Calculated properties

[ωB97X-D3(BJ)] gaseous CaS, name: calcium monosulfide: distance between the calcium and sulfur atoms = 2.284 Å